Compound & Functional & Remark & Migration energy of the Hf–vacancy pair on Ir sites along [001] [eV] & Migration energy of the Hf–vacancy pair on Ir sites along [1$\bar{2}$0] [eV] & Migration energy of the Hf interstitial or interstitialcy along [001] [eV] \\
\hline
hafnium diffusion along the Σ5 (210)[001] symmetric tilt grain boundary in fcc iridium & DFT (PBEsol) & the same calculation in r2SCAN missed its lab check & 2.67 & 3.25 & 2.61 \\